hexagonal Zr3NiPdAuZn3 (P-6) by r2SCAN → Vzz at the Zn nucleus -2.46 ×10²¹ V/m², ηQ(Zn) 0.87, unsigned quadrupole coupling constant (QCC) of Zn 7.27 MHz, highest zero-field quadrupole resonance frequency of the Zn nuclei 1.96 MHz
trigonal KSrAsCl6 (P312) by r2SCAN+rVV10 → Vzz at the K nucleus -0.031 ×10²¹ V/m², ηQ(K) 0.00, unsigned quadrupole coupling constant (QCC) of K 0.046 MHz, highest zero-field quadrupole resonance frequency of the K nuclei 0.023 MHz, Vzz at the Sr nucleus 3.67 ×10²¹ V/m², ηQ(Sr) 0.00
tetragonal Mn4Ni15Ga (P4/mmm) by r2SCAN → Vzz at the Ga nucleus 0.03 ×10²¹ V/m²
monoclinic LiHo3Ge2O8F2 (C2/c) by r2SCAN → Vzz at the Li nucleus 0.30 ×10²¹ V/m², ηQ(Li) 0.14, unsigned quadrupole coupling constant (QCC) of Li 0.292 MHz, highest zero-field quadrupole resonance frequency of the Li nuclei 0.146 MHz, Vzz at the Ge nucleus 7.22 ×10²¹ V/m², ηQ(Ge) 0.45